First-principles data

According to r2SCAN, MgCd2ZnTe4 in Pmm2, #25 has a lattice constant a of 4.533 Å, a lattice constant b of 9.099 Å and a lattice constant c of 6.422 Å.

At the HSE06 level, the (010) face of Nb2TiVO8 in Imm2, #44 (10.0 Å film) (remark: doubtful: a label or description may not fit the structure that was computed) shows a work function of 4.76 eV.

According to r2SCAN, Co substituting for Fe in FePt6Cu in P4/mmm (1 in 4) has a substitution energy of 0.67 eV.

According to r2SCAN, BaCaZn in P4/nmm, #129 has a lattice constant a of 3.917 Å, a lattice constant c of 14.19 Å, a density of 3.703 g/cm³, a mean distance to the nearest neighbour of 3.285 Å and a shortest distance between two atoms of 3.182 Å.

According to vdW-DF2, Cd substituting for Cr in Rb2CrH5 in P4/mmm (1 in 4) (remark: not the ground state) has a calculated gap between filled and empty levels of 0.030 eV.

At the SG4 level, the (001) face of Nb10Mo in C2/m, #12 (12.3 Å film) shows a work function of 3.73 eV.

At the TPSSh level, MgAg2SnTe4 in I-42m, #121 shows a calculated widest gap near the Fermi level of 0.761 eV and a calculated gap between filled and empty levels of 0.761 eV.

At the optB86b-vdW level, the (110) face of LiNi2Si in Fm-3m, #225 (9.7 Å film) (remark: doubtful: it includes the strain energy of another functional's geometry) shows a surface energy of 1.53 J/m2.

According to PBEsol, the (010) face of FeCo3Ge in Cmcm, #63 (14.1 Å film) has a magnetic moment of 1.24 μB/atom.

At the HSE06 level, a neutral rhodium monovacancy in YRhPtSi2 in I-4m2, #119 (25-atom cell) shows a density of states within about 0.4 eV of the Fermi level of 0.352 states/eV per atom.

At the LDA level, the (11-20) face of Al2AsSb in P3m1, #156 (8.3 Å film) shows a calculated smallest direct gap of 1.313 eV.

According to r2SCAN+D3(BJ), P substituting for Se (site 1 of 4) in In3GaSe4 in P-6m2 (1 in 24) (remark: doubtful) has a net spin moment of the cell of 0.125 μB and a largest spin moment on one atom of 0.039 μB.

According to PBEsol, a molybdenum atom occupying an aluminum lattice site (13-fold site) in Fe3Al2Si3 in P-1, #2 (1 in 8) (remark: doubtful) has a substitution energy of 1.92 eV.

At the HSEsol level, InAlSe3 in R3m, #160 shows a calculated band gap of 1.47 eV.

At the TASK level, a selenium atom occupying a bromine lattice site (site 2 of 3) in a sheet of AuAlClBr3 (1 in 18) (remark: doubtful) shows an electron affinity of 5.94 eV.

According to LDA, the (100) face of CaBe2Ge2-type SrPd2Sb2 (13.9 Å film) (remark: doubtful: it includes the strain energy of another functional's geometry) has a surface energy of 0.87 J/m2.

According to HSE06, a ruthenium atom occupying a beryllium lattice site in BeO in P4_2/mnm, #136 (1 in 16) (remark: doubtful: two programs disagree under PBEsol) has a largest spin moment on one atom of 1.544 μB.

According to PBEsol+SOC, Cd substituting for In in In2MnTeO8 in Cmmm (1 in 4) has a net spin moment of the cell of 4.998 μB, a largest spin moment on one atom of 2.639 μB and a largest orbital moment on one atom, in size of 0.019 μB.

At the HSE06+D3 level, a sheet of MgVI4 in P2/m (1 layer) shows a cleavage energy of 0.14 J/m2.

According to r2SCAN, a molybdenum atom occupying a hafnium lattice site in Hf2AlGe4 in P-4m2, #115 (1 in 8) has a lattice constant a of 3.724 Å, a lattice constant c of 9.241 Å, a mean distance from the doped site to its 10 nearest neighbours of 2.794 Å and a change in volume per atom of -1.717 %.

At the PBEsol level, an arsenic atom occupying a cobalt lattice site in CoSn2 in I4/mcm, #140 (1 in 8) shows a density of states within about 0.4 eV of the Fermi level of 0.575 states/eV per atom.

According to HSE06, Mg4Cd6SeS3Te6 in C2, #5 has a density of 4.613 g/cm³, a mean distance to the nearest neighbour of 2.685 Å, a lattice constant a of 6.287 Å, a lattice constant b of 31.19 Å, a lattice constant c of 6.287 Å and a β of the conventional cell of 90.00 °.

According to HSEsol, Al substituting for Mn (site 2 of 2) in Rb2Mn3O4 in P-1 (1 in 12) (remark: not the ground state) has a calculated widest gap near the Fermi level of 0.657 eV, a calculated gap between filled and empty levels of 0.437 eV, a net spin moment of the cell of 54 μB and a largest spin moment on one atom of 4.206 μB.

According to HSE06+D3, AlIn5Ga2Te4Se4 in Pm, #6 has an energy of mixing from In3GaTe2Se2 and Al3GaTe2Se2 in the R3m structure of -2.147 meV/atom.